Computed values

When thermal ALD of CoSi2 on Si-terminated CoSi2(111) from Co(EtCp)2, then SiH2Cl2 (doses: 10 Pa for 2 s then 100 Pa for 10 s, with 5 s purges) is calculated with a mean-field microkinetic model on optB88-vdW//rev-vdW-DF2 (worse than guessing on published processes) (remark: this model missed its lab check; growth from the precursor alone may be false; the model has no sink for the precursor's carbon, so any that stays limits growth; self-limited growth, with solid C favoured; growth that counts as self-limited may still rise with the dose), the net Co GPC at 400 °C is 2.5 atoms/nm² and the net Si GPC at 400 °C is 5.1 atoms/nm².
When the Co(acac)2/purge/SiH₂Cl₂/purge thermal ALD cycle for CoSi on CoSi(100) (Co/Si termination) (doses: 10 Pa for 2 s then 100 Pa for 10 s, with 5 s purges, acac: acetylacetonate) is calculated with a mean-field microkinetic model on optB88-vdW//rev-vdW-DF2 (worse than guessing on published processes) (remark: this model missed its lab check; growth from the precursor alone may be false; the model has no sink for the precursor's carbon, so any that stays limits growth; some by-products' volatility is assumed; no growth of CoSi, with solid C favoured; that may be false, as this functional puts deposition too far uphill), the net Co GPC at 300 °C is 0.065 atoms/nm² and the net Si GPC at 300 °C is 0.13 atoms/nm².